At the GGA-PBEsol level, NiPtCu12 [P-1] shows a density of states within about 0.4 eV of the Fermi level of 0.432 states/eV per atom.
At the EV93 level, monoclinic ordered Cu2GeTe0.5S0.5Se2 [Cm, no. 8] (-3% biaxial strain in the (010) plane) shows a calculated smallest direct gap of 0.295 eV.
At the r2SCAN meta-GGA level, orthorhombic Mn3STe2 [Imm2, no. 44] (remark: not the ground state) shows a net moment of 2.50 μB/atom.
According to PET-MAD-S 1.6 (machine-learned potential), Nb2Pb [I4/mmm] (remark: without LO-TO splitting) has a top optical phonon of 185 cm-1.